Simulation summary

Crystal, Space group, System, Theory, Remark, Result
ErSeF, P4/nmm, on the lattice of ErSF, hybrid DFT (HSE06), -, magnetization M 1.0 μB/atom
AlGa4P4Sb, #44, "-3% biaxial strain in the (001) plane, other dimensions held", hybrid DFT (HSE06), -, softest optical mode frequency at q = 0 (negative if unstable) 61.80 1/cm
MgS3Zn2, #115, -, DFT (r2SCAN), -, softest optical mode frequency at q = 0 (negative if unstable) 58.33 1/cm; average κ_L at 300 K 15.65 W/m·K; κ_L perpendicular to c at 300 K 18.06 W/m·K; lattice contribution to the c-axis thermal conductivity at 300 K 10.85 W/m·K; lattice thermal conductivity (κ_xx + κ_yy + κ_zz)/3 at 300 K with one isotope per element 16.41 W/m·K
Sc3TiSn2N2, P3m1, -, DFT-PBEsol, -, stiffness matrix element C33 249.1 GPa; stiffness matrix element C44 81.40 GPa; isotropic Poisson ratio (VRH) 0.228; polycrystalline longitudinal sound velocity 6.367 km s⁻¹; transverse elastic wave velocity in the polycrystal 3.781 km s⁻¹; θ_D from the mean sound velocity 496.3 K
Cd3Hg2SSe4, R3m, -, DFT (r2SCAN), -, ΔE_f -0.6 eV per atom
Ag2Hf2ScY, #2, -, HSEsol, -, mean density of states in a window of roughly ±0.4 eV centred on E_F 0.605 states/eV per atom; excess enthalpy over a mechanical mixture of Cmcm ScHfAg and Cmcm YHfAg 10.78 meV/atom
Au2SbSi, #166, -, DFT (r2SCAN), -, ab-plane ρ × λ 8.098 10⁻¹⁶ Ω m²; ρλ product along [001] 9.337 10⁻¹⁶ Ω m²
Cu2FeNi, #119, -, MACE-MPA-0 (machine-learned potential), -, ΔE_f 0.0 eV per atom
AuTiZr2, #123, +1.6% biaxial strain in the (100) plane, MS2, doubtful, Fermi velocity averaged over the Fermi surface 2.410 10⁵ m/s
Al3Au5CoZr3, #44, -, HSEsol+SOC, -, cell volume per atom 17 Å^3/atom
TaAu5, C2/m, "+3% biaxial strain in the (001) plane, other dimensions held", LDA (VWN), -, mean density of states in a window of roughly ±0.2 eV centred on E_F 0.487 states/eV per atom
ordered Zr0.5Ti0.5N, #59, -, DFT-PBEsol, -, room-temperature resistivity 20 μΩ·cm
MoW5, #164, -, HSEsol+SOC, -, mean density of states in a window of roughly ±0.2 eV centred on E_F 0.308 states/eV per atom
Au2Ba, #191, -, r2SCAN+SOC, -, ΔE_f -0.8 eV per atom
Zr4Rh4Bi3Sb, P-43m, -, DFT (LDA), -, harmonic mean of the directional hole effective masses 0.396 m_0; excess enthalpy over a mechanical mixture of F-43m ZrRhSb and F-43m ZrRhBi 1.517 meV/atom
Ga7Pd, #225, -, TPSS, -, mean density of states in a window of roughly ±0.2 eV centred on E_F 0.416 states/eV per atom
BaPdSnZn2, #44, at 2 GPa, BEEF-vdW, -, mean density of states in a window of roughly ±0.2 eV centred on E_F 0.410 states/eV per atom
Cd4SSeTe2, #111, -, DFT (LDA), -, θ_D from the mean sound velocity 179.3 K
GaAlB2N4, Pm, +3% biaxial strain in the (010) plane, DFT (r2SCAN), -, distance from nitrogen to the furthest atom in its first coordination sphere 1.686 Å; out-of-plane strain ε_⊥ for the (010) orientation -1.124 %
BaZrSi2O7, C2, -, MACE-MPA-0 (machine-learned potential), -, ΔE_f -3.2 eV per atom
Mg3S2Se, Immm, -, DFT (r2SCAN), -, ΔE_f -1.6 eV per atom
F4GaLi, #65, -, PET-MAD-S 1.6 (machine-learned potential), -, softest optical mode frequency at q = 0 (negative if unstable) 49.16 1/cm; average κ_L at 300 K 7.153 W/m·K; lattice thermal conductivity (κ_xx + κ_yy + κ_zz)/3 at 300 K with one isotope per element 7.184 W/m·K
AuMgSe4Zn2, #121, +2.4% biaxial strain in the (001) plane, PET-OMAD-S (machine-learned potential), -, elastic strain energy 3.162 meV/atom; mean biaxial stress (tension positive) 0.884 GPa
As2GaIn3Sb2, #12, -, r2SCAN+SOC, -, ΔE_f -0.1 eV per atom